Crystal & Space group & Case & Functional & Result \\
\hline
hexagonal V₄AlSnC₂ & P-6m2, No. 187 & - & GGA-PBEsol & elastic constant C33 308.3 GPa; elastic constant C44 130.2 GPa; Poisson's ratio (Hill average) 0.229; longitudinal speed of sound in a polycrystal 7.316 km/s; transverse speed of sound in a polycrystal 4.340 km/s; elastic Debye temperature 618.7 K \\
monoclinic SrCa₂PbTeSe₃ & Pm, No. 6 & - & r2SCAN meta-GGA & formation energy -1.81 eV/atom \\
trigonal TaNb₄CN₄ & P3m1, No. 156 & - & GGA-PBEsol & resistivity at 300 K 21.4 μΩ cm \\
trigonal In₃Al₃P₅Sb & P3m1, No. 156 & - & MS-B86bl & formation energy -0.32 eV/atom \\
orthorhombic W₂TiMoSe₈ & Pmm2, No. 25 & [010]–[100] shear strain: +1.5% & HSE06 hybrid DFT & density of states within about 0.4 eV of the Fermi level 0.204 states/eV per atom \\
stannite-type Cu₂CdGeTe₄ & - & P = 2 GPa & r2SCAN meta-GGA & calculated band gap 0.20 eV \\
monoclinic Hg₂MgSTe₂ & Cm, No. 8 & - & r2SCAN meta-GGA & hole mass (harmonic mean over directions) 0.148 m_e \\
Au2S & Pn-3m & -0.8% uniaxial strain along [111] & r2SCAN meta-GGA & calculated smallest direct gap 2.429 eV \\